{"formula": "Ba2BiCoO5", "sg": "Cmc21", "xc": "r²SCAN+U", "b-axis hole effective mass [mₑ]": 4.8, "m_h* (∥ a) [mₑ]": 11, "m_h* along c [mₑ]": 29}
{"formula": "RaSc2F8", "sg": "C2", "xc": "r2SCAN", "m* of holes at 6° from the normal to (100) [mₑ]": 8.1, "b-axis hole effective mass [mₑ]": 20, "hole effective mass at 6° from the c axis [mₑ]": 23}